DFT results

ωB97M-V//ωB97X-D3(BJ) predicts that ion-pair production in the gas phase (e + MoSCl2 → MoSCl⁺ + Cl⁻ + e) (remark: not checked against measurements) has a thermochemical threshold energy at 0 K of 8.78 eV.
r2SCAN+rVV10 with PBEsol's Born charges and ε∞ predicts that the 8-formula-unit SrHfO3 perovskite supercell with 1 Al substituted for Hf and 1 F for O (lowest-energy configuration found, zero stress, space group P1, pseudocubic axes a ≤ b ≤ c, single-domain response at 0 K and constant strain) (remark: not checked against measurements) has a permittivity between fields of ±1 MV/cm (along c) of 29.9, a polarization induced by 1 MV/cm (along c, in the stiffer sense) of 2.56 μC/cm², an energy density stored at 1 MV/cm (along c, in the stiffer sense) of 1.27 J/cm³, a polarization induced by 1 MV/cm (along c, in the softer sense) of 2.56 μC/cm² and an energy density stored at 1 MV/cm (along c, in the softer sense) of 1.28 J/cm³.
LAK with a full core hole on r2SCAN geometries predicts that an O atom (neighbours Ga at 1.83 Å (which has 4 O), In at 2.12 Å (5 O), In at 2.14 Å (6 O); 3.62 Å from the defect) at an O vacancy (charge 0; the missing O was bonded to 2 In and 1 Ga; nearest metals Ga at 1.6 Å, In at 2.0 Å, In at 2.6 Å, In at 2.9 Å and In at 3.7 Å) in amorphous In-Ga-O with In:Ga = 3:1 (remark: such values missed their lab check; a learned potential made the glass) has a shift of the onset of the O K-edge absorption (relative to the same atom without the defect) of -0.24 eV and a shift of the centroid of the O K-edge absorption (relative to the same atom without the defect) of 0.36 eV.
r2SCAN+rVV10 gives vacancy-compensated Ca-doped Pca2₁ Hf0.5Zr0.5O2, Ca on 3.12% of cation sites and vacancies on 1.56% of O sites ((111) film, +2% biaxial strain, Zr16Hf15CaO63 SQS cell, homogeneous polarization switching with polar and spacer layers interchanged) (remark: this method missed its lab check; another path to the same state is lower; real films switch at far lower fields) an intrinsic coercive field from the path's steepest slope (forward) of 12.9 MV/cm and an intrinsic coercive field from the path's steepest slope (backward) of 12.3 MV/cm.
GGA-PBEsol gives non-polar orthorhombic (Pbcn) Hf0.5Zr0.5O2 with Ta on 6.25% of the cation sites and N on 3.12% of the anion sites (stress-free, one quasi-random Hf15Zr15Ta2O62N2 cell) (remark: not checked against measurements) an energy relative to the polar Pca21 phase of 76.7 meV per formula unit.
rev-vdW-DF2 predicts that the band of the bend of SiH bonded to three Si (2 modes per cell) at the reacting site after the step PH3(g) → PH2* + H* (at the two atoms of one dimer (bare Si and bare Si)) on clean Si(001)-2×1 (2.4 nm² cell) (remark: the product may have lower forms) has a harmonic wavenumber (intensity-weighted mean) of 595 cm-1.
r2SCAN on r2SCAN+rVV10 geometries predicts that intact adsorbed SiH3(NEt2) on amorphous Al2O3 with 7.2 OH per nm² (coverage 0.90 per nm²) (remark: one small patch, and a learned potential made the glass; the surface is metastable, as it has a lower form) has a shift of the vacuum level by the adsorbate (relative to the adsorbate-free surface) of -0.63 eV.
r2SCAN+rVV10 predicts that the reaction Ga(C2H5)3(g) + H* → Ga(C2H5)2* + C2H6(g) (exchange with a surface group; the molecule's C atom bonds to the surface group's H atom, and the rest of the molecule stays on the surface) at a surface N atom on H-covered AlN(000-1) (H on three top atoms in four, 1.00 nm² cell) has a zero-point correction to the activation barrier (from the adsorbed state) of -0.12 eV, a zero-point correction to the transition-state energy (relative to the separated reactants) of -0.10 eV, a zero-point correction to the adsorption energy before reaction of 0.02 eV and a zero-point correction to the reaction energy (from the separated reactants to the separated products) of -0.01 eV.
PBE0-D3(BJ)//ωB97X-D3(BJ) predicts that the gas-phase dissociative ionization e⁻ + GeHMe2 → GeMe2 + H⁺ + 2 e⁻ (remark: not checked against measurements; a structure keeps a stray imaginary mode) has a thermochemical threshold energy at 0 K of 15.94 eV.
RPA@PBEsol//r2SCAN+rVV10 gives NH3 on the (101) surface of α-cristobalite SiO2 carrying 4.9 Si–H groups per nm² (molecular adsorption, coverage 0.61 nm⁻²) (remark: not checked against measurements) an adsorption energy (negative if bound) of -0.15 eV.
LAK on r2SCAN geometries gives an In atom (bonded to 6 O; 3.86 Å from the defect) at an O vacancy holding one H (charge +1; as H on metal; the missing O was bonded to 3 In; nearest metals In at 2.0 Å, In at 2.1 Å, In at 2.8 Å, In at 3.3 Å and In at 3.7 Å) in amorphous In-Zn-O with In:Zn = 2:1 (remark: such values missed their lab check, which had only other elements; a learned potential made the glass) a quadrupole coupling C_Q of ¹¹⁵In of -134 MHz.
unimolecular rate theory on PBE0-D3(BJ) predicts that gaseous CH3C(CH3)O (partial pressure 10 Pa in 100 Pa of N2) (remark: the same calculation in ωB97M-V missed its lab check on main-group rates; faster routes may be missing) has a log10 of an upper bound on the total one-step unimolecular decomposition rate in s⁻¹ (100 °C) of -29.8, a log10 of an upper bound on the total one-step unimolecular decomposition rate in s⁻¹ (200 °C) of -19.5, a log10 of an upper bound on the total one-step unimolecular decomposition rate in s⁻¹ (300 °C) of -12.8, a log10 of an upper bound on the total one-step unimolecular decomposition rate in s⁻¹ (400 °C) of -8.2 and a temperature at which an upper bound on the total one-step unimolecular decomposition rate reaches 0.01 s⁻¹ of 630 °C.
rev-vdW-DF2//r2SCAN+rVV10 predicts that Al(NMe2)3 adsorbed on β-Si3N4(0001) with 6.0 NH2 and 6.0 NH per nm² (molecular adsorption, coverage 0.67 nm⁻²) (remark: not checked against measurements; counts from the monomer, though the vapour can be largely dimers) has an adsorption energy (negative if bound) of -1.16 eV.
r2SCAN+rVV10 gives the reaction O-H* + Ru(EtCp)2 → O-Ru(EtCp)* + EtCpH (Ru(EtCp)2 = bis(ethylcyclopentadienyl)ruthenium) on Cu2O(100) with a bridging OH density of 5.6 nm⁻², as a model of the native oxide on Cu (supercell area of 1.43 nm²) (remark: not checked against measurements) a reaction energy (from the separated reactants to the adsorbed products) of 0.31 eV, a reaction energy (from the separated reactants to the separated products) of 1.41 eV, a reaction energy (from the separated reactants to the separated products, with the surface annealed) of 1.22 eV and a desorption energy of the gaseous product of 1.10 eV.
ωB97M-V/SMD//B3LYP-D4 with no outer waters gives aqueous [B(C4H4O6)(OH)2]⁻ (tetrahedral, singlet, ligand bound by 1 alcohol O and 1 carboxyl O, protonated at alcohol O and carboxyl O; ligand, in any protonation state: L-tartrate) a Wiberg bond order from B to the ligand's alcohol O of 0.69, a Wiberg bond order from B to the ligand's carboxyl O of 0.62, a lowest Wiberg bond order from B to hydroxide of 0.80 and a highest Wiberg bond order from B to hydroxide of 0.89.
r2SCAN + Boltzmann transport with a constant mean free path predicts that SnCuZr (Pnma, no. 62) (r2SCAN-relaxed structure, b < a < c) (remark: this method missed its lab check; so anisotropic that a polycrystal's value can lie far from the mean) has an apparent carrier density from the size of the mean Hall coefficient at 295 K of 1.12 ×10²² cm⁻³ and a Hall mobility at 295 K per nm of mean free path of 2.58 cm²/(V s).
one-shot HSE06 on r2SCAN+rVV10 orbitals and geometries gives a Pca2_1 HfO2 (010) slab in vacuum (8 cation layers) (polar axis along c, 2 O per surface replaced by 2 F each, per 26 Å² cell) (remark: not checked against measurements; the k-mesh can miss a band edge) an ionisation energy (mean of both faces) of 8.36 eV, an electron affinity (mean of both faces) of 2.33 eV and a theoretical band gap (counting any surface states) of 6.02 eV.
r2SCAN-D4//ωB97M-V predicts that the gas-phase reaction In(NMe2)3 + H2S → In(NMe2)2(SH) + HNMe2 (remark: not checked against measurements; the reactants first form a complex; the barrier from the reactants' complex may be much higher) has an activation enthalpy at 298 K (one step, from separated reactants) of -47.5 kJ/mol.
LAK on r2SCAN geometries gives an In atom (neighbours O at 2.07, 2.07, 2.11, 2.12 and 2.32 Å; nearest metal Zn at 2.96 Å; 5.73 Å from the defect) at an O vacancy holding one H (charge 0; as H on metal; the missing O was bonded to 2 In and 2 Zn; nearest metals In at 2.1 Å, Zn at 2.4 Å, In at 2.4 Å, Zn at 2.6 Å and Ga at 4.1 Å) in amorphous InGaZnO4 of low density (5.24 g/cm³) (remark: a learned potential made the glass; this form is never the stable one in HSE06) a net s spin on the atom (in its PAW sphere) of 0.003 electrons, a net p spin on the atom (in its PAW sphere) of 0.001 electrons and a net d spin on the atom (in its PAW sphere) of 0.001 electrons.
ωB97M-V/SMD//B3LYP-D4 predicts that aqueous [Ga(OH)3-OSi(OH)3]⁻ (starting structure, before any attack on the bond at the dash) (remark: continuum solvation is poor at so high a charge) has a Ga-O Wiberg bond order (bond to the leaving group) of 0.57, an intrinsic atomic orbital charge on the central Ga of 1.35 e, an intrinsic atomic orbital charge on the leaving O of -1.04 e, a HOMO energy of -10.573 eV and a LUMO energy (may be a diffuse state) of 0.499 eV.
r²SCAN gives a Ga atom (bonded to 5 O; 3.65 Å from the defect) at interstitial H (charge +1; as a hydroxyl; nearest metals In at 2.6 Å, In at 2.7 Å, Ga at 2.8 Å, In at 2.8 Å and Ga at 2.9 Å) in amorphous In-Ga-O with In:Ga = 1:1 (remark: not checked against measurements; a learned potential made the glass; without the cell's charged background, about 0.2 eV higher per unit of positive charge; with the core hole its sign may differ) an initial-state Ga 1s binding-energy shift (relative to its element's mean in the defect-free film) of 0.14 eV and an initial-state Ga 1s binding-energy shift (relative to the same atom without the defect) of 0.05 eV.
HSE06 on r2SCAN geometries predicts that an O atom (of a hydroxyl; neighbours Ga at 1.84 Å (which has 4 O), Ga at 2.10 Å (5 O); H at 1.003 Å; 1.0 Å from the defect) at interstitial H (charge -1; as a hydroxyl; nearest metals Ga at 2.5 Å, Ga at 2.5 Å, Ga at 2.8 Å, Ga at 3.0 Å and Ga at 3.0 Å) in amorphous-phase Ga2O3 (remark: such values missed their lab check; a learned potential made the glass; metals trap two of the electrons, and in HSE06 such forms are almost never as stable as charge +1; includes a lasting rearrangement of the glass) has a quadrupole coupling C_Q of ¹⁷O of 6.41 MHz and a field-gradient asymmetry η of 0.60.
r²SCAN predicts that a Zn atom (bonded to 4 O; 2.90 Å from the defect) at an O vacancy (charge +2; the missing O was bonded to 3 In and 1 Zn; nearest metals In at 2.4 Å, In at 2.4 Å, In at 2.4 Å, Zn at 2.9 Å and In at 3.2 Å) in amorphous In-Ga-Zn oxide (In:Ga:Zn = 3:1:2) (remark: such values missed their lab check; a learned potential made the glass) has a quadrupole coupling C_Q of ⁶⁷Zn of -23.1 MHz and a field-gradient asymmetry η of 0.39.
r²SCAN predicts that a molecule of N2 occupying an interstice in an amorphous oxide of In and Ga in the atomic ratio 1:5 (total charge 0, nitrogen present as molecular N2, not bound to any metal atom) (remark: a learned potential made the glass) has a N-N bond length of 1.093 Å, a highest harmonic wavenumber of the defect's atoms, with the host held of 2403 cm-1 and a mean Bader charge of that N of -0.04 e.
HSE06 predicts that a Si atom (bonded to 1 H at 1.70 Å and 4 Si at 2.33 to 2.54 Å; bonded to the added H; 6.8 Å into the Si from the interface) at interstitial H (charge -1; 8.2 Å into the Si from the interface) in a stack of SiO2-on-silicon system with (110) substrate orientation (remark: one small model of the interface) has an intrinsic-atomic-orbital (IAO) charge of Si (ground state) of 0.07 e.
scalar-relativistic r2SCAN predicts that an isolated pair of neutral Cl and Kr atoms (lowest electronic state found) has a highest occupied orbital energy (0.5 Å apart) of -4.26 eV, a highest occupied orbital energy (0.6 Å apart) of -3.49 eV, a highest occupied orbital energy (0.7 Å apart) of -3.33 eV, a highest occupied orbital energy (0.8 Å apart) of -3.97 eV, a highest occupied orbital energy (0.9 Å apart) of -2.52 eV and a highest occupied orbital energy (1 Å apart) of -1.47 eV.
GGA-PBEsol gives Mn substituting for Al at the Σ3 (112)[1-10] symmetric tilt grain boundary in RuAl with the CsCl structure (0.87 nm² per solute atom) (remark: not checked against measurements) a Rice-Wang change in the work of separation per solute atom (negative if embrittling) (solute at its most stable site on either fracture surface) of 0.58 eV.
HSE06 on r2SCAN geometries gives an O atom (bonded to 2 In and 1 Zn at 1.88 to 2.09 Å) in non-crystalline In–Ga–Zn oxide with [In]:[Ga]:[Zn] = 2:1:1 (pristine, quenched model 7) (remark: such values missed their lab check; a learned potential made the glass) a quadrupole coupling C_Q of ¹⁷O of 3.83 MHz.
RPBE//rev-vdW-DF2 predicts that Ta(CH3O)4N adsorbed on the nitrogen-terminated (10-11) face of epsilon-phase TaN (remark: the same calculation in rev-vdW-DF2 missed its lab check) has a formation energy (against Ta(s), CH4(g), H2O(g), NH3(g) and H2(g)) of -0.05 eV.
ωB97M-V/C-PCM//B3LYP-D4 gives the aqueous cleavage of the Ge-O bond of Ge(OH)2F-OSiH3 (a cluster model of SiGe's oxide) by HF with H3O⁺ (3 further explicit waters, etchant at 1 mol/L, its parts already together, an alternative to the lowest path found, associative path) (remark: this method missed its lab check) a Gibbs energy barrier at 25 °C (largest rise from the reactants or any minimum reached first) of 44.5 kJ/mol.
rev-vdW-DF2 predicts that the reaction NH3* + O* → NH2* + OH* on the Ni/Si-terminated NiSi(111) surface (remark: this method missed its lab check) has an activation barrier from the separately adsorbed reactants of 0.62 eV.
rev-vdW-DF2//r2SCAN+rVV10 predicts that the reaction RuCp2 → Ru(C5H5)* + C5H5* (RuCp2 = bis(cyclopentadienyl)ruthenium) on amorphous WO3 with an OH density of 4.1 nm⁻², as a model of native W oxide (supercell area of 1.46 nm²) (remark: not checked against measurements; one patch of a glass that a learned potential made) has a reaction energy (from the separated reactants to the adsorbed products) of 1.90 eV.